First-principles data

Compound & Space group & System & Theory & Remark & Result \\
\hline
SiH$_{3}$N(CH$_{3}$)$_{2}$(ads) → SiH$_{2}$N(CH$_{3}$)$_{2}$(ads) + H(ads) on Si-terminated tetragonal MoSi$_{2}$(112), CO-precovered at 8.1 nm⁻² & - & slab cell with a surface area of 1.24 nm² & optB88-vdW//rev-vdW-DF2 & the same calculation in rev-vdW-DF2 missed its lab check on clean surfaces' barriers; the surface itself rearranges; the layer rearranges into a lower form than its reference; the layer has a lower arrangement that the search missed; counts from the reactant's rearranged layer; the top may be too high, as its layer is in a higher form than the reactant's; may include a further rebuilding of the surface; only an estimate, as no saddle converged & E$_{TS}$ − E$_{IS}$, with the adsorbed reactant as initial state 1.01 eV \\
GaP & - & P$_{i}$ center, net magnetization 0 μB (q = +1), 1 μB (q = 0), metastable geometry for q = 0 & HISS & the carrier changes its orbital on the way; such barriers missed their lab check, and real ones can be far lower & activation barrier for capture of a hole at charge 0, Marcus model 1.14 eV \\
alpha-quartz SiO2 & P3221 & Al on Si's site next to Sn on Si's site, charge +1, spin 1, about C1 symmetry & r2SCAN on HSE06 geometries & HSE06, which gave the structure, may spread the hole too far & combined contribution of all aluminum atoms to the net spin magnetisation -0.02 electrons; combined contribution of all oxygen atoms to the net spin magnetisation 2.06 electrons; combined contribution of all silicon atoms to the net spin magnetisation -0.03 electrons; combined contribution of all tin atoms to the net spin magnetisation -0.01 electrons \\
restructured bare (001) surface of monoclinic ZrO$_{2}$ following uptake of 8.4 HCl per nm² & - & 1.07 nm² slab cell & r2SCAN+rVV10 & a rebuilt layer, which a real surface needn't reach & initial-state mean Bader charge of the surface oxygen atoms that go on to bond 1 added H -1.27 e; mean Bader charge of surface O bonded to 1 added H, after modification -1.30 e; mean d(O–Zr) of intact back bonds, pre-modification, surface O receiving 1 added H 2.032 angstrom; mean d(O–Zr) of intact back bonds, post-modification, surface O with 1 added H 2.137 angstrom \\
a Ga dangling bond (backed by two As and one O) with Si in place of the Ga near the interface of Al2O3 on cation-terminated In0.5Ga0.5As(001) & - & 0.3 Å into the In0.5Ga0.5As from interface 2, the lower cation-terminated (001) face of In0.5Ga0.5As against Al2O3 & HSE06 & one site in one model; this method missed its lab check & a$_{iso}$ (29Si, atom with the most spin, q = +1) -529.9 MHz \\
hydroxylated α-Al$_{2}$O$_{3}$(0001) with a bridging OH density of 15.3 nm⁻² & - & band of the antisymmetric Mo-F stretch of F bonded to Mo (3 modes per cell) at the reacting site before the step O-MoF5* + H2O → O-MoF4(OH)* + HF (earlier: MoF6 binds at O-H and loses F as HF), 1.4 nm² per periodic cell & PBEsol & - & mean bond distance of the stretching bonds 1.886 angstrom \\
second saddle point along the reaction path for Sc–N bond rupture by H$_{3}$PO$_{4}$ in water-solvated ScF$_{2}$(H$_{2}$O)-NHSc(OH)$_{2}$(H$_{2}$O) (cluster model for ScN) & - & 3 further explicit waters, etchant at 1 mol/L, a path on which the metal first binds the new group; at this point: Sc-N breaks and H transfer & B3LYP-D4/C-PCM & - & interatomic distance r(Sc-N) for the bond to the departing group 2.883 angstrom; absolute value of the imaginary frequency 225 cm⁻¹ \\
amorphous In-Ga-Zn oxide (In:Ga:Zn = 1:2:1) & - & In atom (bonded to 6 O; to 5 O without the defect; 2.96 Å from the defect) at interstitial H (charge -1; as H on metal; nearest metals Ga at 1.6 Å, Ga at 1.8 Å, Ga at 2.8 Å, In at 3.0 Å and Ga at 3.2 Å) & r2SCAN & not checked against measurements; a learned potential made the glass; usually not the lowest form at this charge; without the cell's charged background, about 0.2 eV higher per unit of positive charge; with the core hole its sign may differ & initial-state chemical shift of the In 1s binding energy from its mean in the defect-free film 0.06 eV; In 1s binding energy shift in the initial-state approximation, relative to the same atom without the defect -0.17 eV \\
Si & - & Au$_{Si}$–Bi$_{Si}$ pair, charge +1, spin 3/2, about C3v symmetry, nucleus: Si with 4 Si at 2.34 to 2.36 Å, 6.4 Å from the atom with the most spin, mean of 3 alike & r2SCAN on HSE06 geometries & the ground state is unsure; the isotropic part lacks core polarization & isotropic hyperfine constant a(²⁹Si) -2.88 MHz; anisotropic ²⁹Si hyperfine constant b (A∥ = a + 2b) -1.24 MHz \\
a-InGaZnO (In:Ga:Zn = 1:3:2) & - & hydroxyl's O at interstitial H (charge +1) & HSE06 on r2SCAN geometries & such values missed their lab check; a learned potential made the glass; some sites include a lasting rearrangement of the glass & 3-site mean of the magnitude of C_Q = eQV_zz/h for O-17 bound to 1 Ga and 2 Zn 4.20 MHz; 6-site mean of the magnitude of C_Q = eQV_zz/h for O-17 bound to 1 In and 1 Ga 6.42 MHz; mean ¹⁷O abs(C_Q), 4 sites bonded to 1 In, 1 Ga and 1 Zn 5.84 MHz; 3-site mean of the magnitude of C_Q = eQV_zz/h for O-17 bound to 1 In and 1 Zn 5.91 MHz; 5-site mean of the magnitude of C_Q = eQV_zz/h for O-17 bound to 1 In and 2 Zn 5.23 MHz \\
amorphous Ga-Zn mixed oxide with a molar Ga-to-Zn ratio of 2:1 & - & O atom (bonded to 2 Ga and 1 Zn; 3.02 Å from the defect) at interstitial H (charge +1; as a hydroxyl; nearest metals Ga at 2.3 Å, Zn at 2.5 Å, Zn at 2.5 Å, Ga at 2.9 Å and Ga at 3.1 Å) & r2SCAN & such values missed their lab check; a learned potential made the glass & ¹⁷O C_Q 5.21 MHz; asymmetry parameter of the nuclear quadrupole interaction 0.41 \\
amorphous In-Ga mixed oxide with a molar In-to-Ga ratio of 1:5 & - & O atom (bonded to 3 Ga at 1.84 to 2.25 Å), sample 6, generated by quenching, no defect introduced & r2SCAN & such values missed their lab check; a learned potential made the glass & ¹⁷O C_Q 5.47 MHz; asymmetry parameter of the nuclear quadrupole interaction 0.26 \\
GaN & - & Ca$_{Ga}$–Ga$_{i}$ pair, charge 0, atom: N with 3 Ga at 1.89 Å and 1 Ca at 2.21 Å, 2.2 Å from the defect & r2SCAN ΔSCF & such values missed their lab check & N 1s core-electron binding energy shift (ΔCEBE) relative to the pristine lattice -0.92 eV; initial-state contribution to the N 1s core-level shift relative to the perfect crystal -1.04 eV; ΔE$_{B}$(N 1s) due to final-state effects (vs. the pristine host) 0.12 eV \\
H elimination from adsorbed SiH$_{3}$Cl to adsorbed SiH$_{2}$Cl on Si-terminated PtSi(011) (lattice axes b < a < c) carrying 6.3 Cl/nm² & - & slab cell with a surface area of 1.58 nm² & harmonic transition-state theory on optB88-vdW//rev-vdW-DF2 & the same calculation in rev-vdW-DF2 missed its lab check on clean surfaces' barriers & log10 of the forward rate coefficient in s⁻¹ at 200 °C 3.1; log10 of the forward rate coefficient in s⁻¹ at 300 °C 4.5; log10 of the forward rate coefficient in s⁻¹ at 400 °C 5.5; log10 of the reactive sticking coefficient at 300 °C, neglecting site blocking by the layer -8.2 \\
zircon (ZrSiO$_{4}$) & - & La$_{Zr}$–V$_{O}$ pair, charge -2, spin 1/2, about Cs symmetry, nucleus: O with 1 Si at 1.60 Å, 1 Zr at 2.15 Å and 1 La at 2.39 Å, 2.15 Å from the atom with the most spin & HSE06 & - & ¹⁷O isotropic hyperfine coupling constant 6.78 MHz; axial component of the ¹⁷O hyperfine tensor, (A∥ − A$_{iso}$)/2 -1.71 MHz; nuclear quadrupole coupling constant of ¹⁷O -3.55 MHz; nuclear quadrupole coupling asymmetry η 0.20; Voronoi spin population of the atom 0.046 electrons; net s-electron spin within the atom's projector augmented-wave sphere -0.001 electrons \\
monoclinic HfO2 & P21/c & Ir on Hf's site, charge 0, spin 1/2, about C1 symmetry, nucleus: Ir with 6 O at 1.94 to 2.13 Å, part of the defect and with the most spin & PBEsol on HSE06 geometries & transition-metal guests' couplings missed their lab check; the orbital term is left out, and may be large; the isotropic part lacks core polarization & anisotropic ¹⁹³Ir hyperfine constant b (A∥ = a + 2b) -18.9 MHz \\